{"formula": "trigonal InSiS3", "sg": "P-31m", "case": "absolute temperature 600 K", "xc": "r²SCAN+rVV10", "lattice thermal conductivity within one 100 nm grain (a) [W/(m K)]": 2.3, "lattice thermal conductivity within one 100 nm grain (b) [W/(m K)]": 2.3, "lattice thermal conductivity within one 100 nm grain (c) [W/(m K)]": 0.66}
{"formula": "orthorhombic BaErAgSe3", "sg": "Cmcm", "case": "absolute temperature 300 K", "xc": "r²SCAN+rVV10", "lattice thermal conductivity within one 100 nm grain (a) [W/(m K)]": 1.8, "lattice thermal conductivity within one 100 nm grain (b) [W/(m K)]": 0.85, "lattice thermal conductivity within one 100 nm grain (c) [W/(m K)]": 1.2}